RhPdGe in Pnma, no spin; r2SCAN meta-GGA; calculated E_g: 0.00 eV